When an O atom (bonded to 3 Ga; 3.78 Å from the defect) at an O vacancy (charge 0; the missing O was bonded to 3 Ga; nearest metals Ga at 1.4 Å, Ga at 1.5 Å, Ga at 2.3 Å, Ga at 3.3 Å and Ga at 3.3 Å) in am-Ga₂O₃ is calculated with r2SCAN meta-GGA (remark: not checked against measurements; a learned potential made the glass; with the core hole its sign may differ), the initial-state O 1s binding-energy shift (relative to its element's mean in the defect-free film) is -0.85 eV and the initial-state O 1s binding-energy shift (relative to the same atom without the defect) is -0.58 eV.

We ran optB86b-vdW on WS₂, 6 layers, stacked AbA BcB AbA CaC BcB CaC (stacking notation starts at the bottom, capitals mark anions) (remark: not checked against measurements) and found that its mean electrostatic potential at layer 2's atoms minus layer 1's (from the bottom) is -48.9 mV, its mean electrostatic potential at layer 3's atoms minus layer 2's (from the bottom) is 57.0 mV, its mean electrostatic potential at layer 4's atoms minus layer 3's (from the bottom) is 57.7 mV, its mean electrostatic potential at layer 5's atoms minus layer 4's (from the bottom) is 57.2 mV and its mean electrostatic potential at layer 6's atoms minus layer 5's (from the bottom) is -64.0 mV.

When the reaction MoCp2Cl2* → MoCp2Cl* + Cl* on Mo(110) precovered with 11.4 Si per nm² (simulation cell of 1.75 nm² in the surface plane) is calculated with rev-vdW-DF2 (remark: this method missed its lab check on clean surfaces' barriers; the surface itself rearranges), the activation barrier from the adsorbed reactant is 0.22 eV.

We ran optB88-vdW//rev-vdW-DF2 on the reaction AlBrCl* → AlBr* + Cl* on Al-terminated D023-ZrAl3(110) (remark: this method puts whole depositions too far uphill) and found that its reaction energy (each species adsorbed separately) is 0.12 eV.

When CH₃C(C)NH on Pt(111) is calculated with r2SCAN+rVV10//rev-vdW-DF2 (remark: the same calculation in rev-vdW-DF2 missed its lab check), the formation energy (against CH4(g), NH3(g) and H2(g)) is 3.14 eV.

We ran B3LYP-D4/C-PCM on the aqueous cleavage of the Si-O bond of Si-OH at a corner of the cube Si8O12, whose other corners bear H (a cluster model of SiO2) by acid hydrolysis with H3O⁺ (explicit solvation by 3 further H2O, 1 mol dm⁻³ etchant, by an associative mechanism) (remark: this method missed its lab check; probably too high, as the hydronium must stay beside the bond) and found that its Gibbs energy rise at 25 °C (between the two points that set ωB97M-V's barrier) is 92.1 kJ/mol.

We ran ωB97M-V/SMD//B3LYP-D4 with no outer waters on the aqueous complexation reaction [Au(C₂H₃N₃)(H₂O)₃]3+ + C₂H₃N₃ = [Au(C₂H₃N₃)₂(H₂O)₂]3+ + H₂O (ligand, in any protonation state: 1,2,4-triazole) (remark: this method missed its lab check; the method's mean absolute error on like measurements is 9.3 log units) and found that its log10 of the binding constant at 25 °C is 13.2 and its standard Gibbs energy of reaction at 25 °C is -75.2 kJ/mol.

When an O atom (bonded to 2 Ga and 2 Zn; 3.59 Å from the defect) at an O vacancy (charge 0; the missing O was bonded to 1 Ga and 2 Zn; nearest metals Zn at 1.4 Å, Ga at 1.7 Å, Zn at 1.9 Å, Ga at 3.1 Å and Ga at 3.4 Å) in amorphous oxide of Ga and Zn in the atomic ratio 1:1 is calculated with HSE06 on r2SCAN geometries (remark: such values missed their lab check; a learned potential made the glass), the quadrupole coupling C_Q of ¹⁷O is 2.57 MHz.

We ran LDA on r2SCAN+rVV10 geometries on polar o-HfO₂ (011) (bulk Pmn2_1, free-standing slab, 5 cation layers) (indexed on a 3.4 × 5.1 × 3.8 Å cell, with 2 × (O replaced by 2 F) on each face per 43 Å² cell, faces named by its polarization as cut) (remark: not checked against measurements; the film left that phase as it relaxed, and what it became depends on the search) and found that its excess energy per surface area (mean of both faces, relative to the crystal and free HF and H2O at 0 K) is -0.325 J/m², its energy relative to the bulk monoclinic (P21/c) phase and free HF and H2O at 0 K is 12.7 meV per cation and its vacuum level at the polarization's positive face minus that at its negative face is 0.00 eV.

When La-site Al complexed with O-site N in hexagonal lanthanum oxide (charge +2, spin 1/2, on the O site with 4 La at a mean 2.39 Å, about C1 symmetry, nucleus: Al with 3 O at 1.78 Å and 1 N at 1.94 Å, part of the defect, 1.94 Å from the atom with the most spin) is calculated with HSE06 hybrid DFT (remark: the isotropic part lacks core polarization), the principal ²⁷Al hyperfine value (smallest in size) is -22.5 MHz, the principal ²⁷Al hyperfine value (middle in size) is -26.7 MHz and the principal ²⁷Al hyperfine value (largest in size) is -27.0 MHz.

When a recoil event initiated on the arsenic sublattice of ordered In₀.₅Ga₀.₅As (CuAu-ordered zinc-blende lattice, recoiling atom coordinated by 2 Ga and 2 In, 144-atom supercell at 0 K, launched along [0.53 -1 -0.79] (57° from the nearest bonded neighbour), 1.5 Å impact parameter on the In atom 4.7 Å ahead, one trajectory, recoil energy 11.9 eV) is calculated with r2SCAN meta-GGA (remark: not checked against measurements), the potential energy over the perfect crystal's (at the trajectory's highest frame) is 9.60 eV.

We ran ωB97M-V/C-PCM//B3LYP-D4 on Si–Si bond oxidation by H₂O₂ in water (Si(OH)₃-Si(SiH₃)₂GeH₃ cluster model of SiGe) (3 extra explicit H2O, [etchant] = 1 M, multistep oxidation pathway) (remark: this method missed its lab check) and found that its Gibbs energy barrier at 25 °C (largest rise from the reactants or any minimum reached first) is 106.4 kJ/mol and its log10 of the Eyring rate per bond in s⁻¹ (25 °C, 1 mol/L of etchant) is -5.9.

We ran r2SCAN meta-GGA on an In atom (bonded to 5 O at 2.13 to 2.16 Å) in amorphous In-Ga-Zn oxide (In:Ga:Zn = 2:1:2) (defect-free, quenched sample 6) (remark: such values missed their lab check, which had only other elements; a learned potential made the glass) and found that its quadrupole coupling C_Q of ¹¹⁵In is -183 MHz and its field-gradient asymmetry η is 0.40.

We ran HSE06 hybrid DFT on Al-site Hf complexed with Al-site Hf in wurtzite aluminum nitride (charge -1, spin 1/2, about Cs symmetry, nucleus: Al with 4 N at 1.77 to 1.90 Å, 3.32 Å from the atom with the most spin) (remark: the isotropic part lacks core polarization) and found that its principal ²⁷Al hyperfine value (smallest in size) is 37.2 MHz, its principal ²⁷Al hyperfine value (middle in size) is 37.4 MHz and its principal ²⁷Al hyperfine value (largest in size) is 44.8 MHz.

When O-vacancy defect near the interface between HfO₂ and GaAs(110) (3.2 Å into amorphous HfO₂ from interface 1, the upper GaAs(110) face against HfO₂, site bonded to 4 Hf) is calculated with HSE06 hybrid DFT (remark: one site in one model; a lower structure may be missing; this method missed its lab check), the effective correlation energy U (charge +1) is 0.08 eV.

We ran TASK on C_O near the a-Al₂O₃/bixbyite In₂O₃(001) interface (site in bixbyite In₂O₃, depth 6.2 Å, origin at interface 1) (remark: one site in one model; includes a wider rearrangement of the stack; an unsure charge correction; its depth differs with its charge; the same calculation in HSE06 missed its lab check) and found that its transition level above valence band of bixbyite In2O3 (+6/+2) is 1.76 eV.

We ran a mean-field microkinetic model on RPBE//rev-vdW-DF2 (worse than guessing on published processes) on thermal ALD of CuAl2 on Al-terminated θ-CuAl2(001) from [Cu(iPr-amd)]2, then Al(CH3)2Cl, then H2 (doses: 10 Pa for 2 s then 100 Pa for 10 s then 100 Pa for 10 s, with 5 s purges, iPr-amd: N,N'-diisopropylacetamidinate) (remark: this model missed its lab check; the precursor already loosens a ligand as it lands; the model has no sink for the precursor's carbon, so any that stays limits growth; saturation is unsure, as dense layers rebuild the surface; the cycles deposit an excess of the co-reactant's metal, with solid AlN favoured; the co-reactant alone keeps depositing its own metal; not yet steady) and found that its net Al growth per cycle (300 °C) is 1.7 atoms/nm² and its net Cu growth per cycle (300 °C) is 0.00 atoms/nm².

When the reaction Ni(EtCp)* → Ni* + (EtCp)* on Al-terminated NiAl(100) is calculated with optB88-vdW//rev-vdW-DF2 (remark: the same calculation in rev-vdW-DF2 missed its lab check), the activation barrier from the adsorbed reactant is 1.18 eV.

We ran harmonic transition-state theory on r2SCAN+rVV10//rev-vdW-DF2 on the CHCHCCHCHCHCCH + O → CHCHCCHCHCHCC + OH reaction with all species adsorbed on Rh(100) (remark: the same calculation in rev-vdW-DF2 missed its lab check on barriers) and found that its log10 of the forward rate constant in s⁻¹ (200 °C, per site at unit coverages) is -0.4, its log10 of the forward rate constant in s⁻¹ (300 °C, per site at unit coverages) is 1.9, its log10 of the forward rate constant in s⁻¹ (400 °C, per site at unit coverages) is 3.6 and its log10 of the backward rate constant in s⁻¹ (300 °C, per site at unit coverages) is 3.3.

We ran CCSD(T)//ωB97X-D3(BJ) on the gas-phase dissociative ionization e⁻ + Sn(nBu)Cl2 → Sn(nBu)Cl⁺ + Cl + 2 e⁻ (remark: not checked against measurements) and found that its thermochemical threshold energy at 0 K is 10.52 eV.

When Cu(CH3NC(CH3)NCH2) adsorbed on Al/Cu-terminated η2-CuAl(001) (axes b < c < a) is calculated with rev-vdW-DF2 (remark: this method missed its lab check), the formation energy (against Cu(s), CH4(g), NH3(g) and H2(g)) is 3.20 eV.

We ran r2SCAN-D4//ωB97X-D3(BJ) on the gas-phase protolysis Al(CH3CH(CH3)O)(CH3O)(CH3) + CH3OH → Al(CH3CH(CH3)O)(CH3O)2 + CH4 and found that its reaction enthalpy at 298 K is -133.0 kJ/mol.

We ran rev-vdW-DF2 on interstitial H in the W(110) subsurface (adsorbate density 10.5 H nm⁻² (6/cell), lowest-energy position of the weakest-bound atom for depths from 2.15 to 4.3 Å, remaining adsorbates on the surface) and found that its vibrational frequency of H in the fixed host (lowest of three modes) is 1138 cm⁻¹, its vibrational frequency of H in the fixed host (middle of three modes) is 1526 cm⁻¹ and its vibrational frequency of H in the fixed host (highest of three modes) is 1538 cm⁻¹.

When SiMe3(NMe2) adsorbed on bare anatase TiO2(001) (associative (non-dissociative) adsorption at 0.78 nm⁻²) is calculated with r2SCAN+rVV10 (remark: not checked against measurements; the clean slab may have lower forms; the real surface's reconstruction is left out), the adsorption energy (negative if bound) is -2.08 eV.